{"compound": "tetragonal Fe5NiGa2", "space_group": "I4/mmm", "method": "r²SCAN", "remark": "doubtful: the cell and its end members may not have kept one structure", "Fe3Ga–Ni3Ga mixing energy (Pm-3m endmembers as reference) [meV per atom]": 14.61}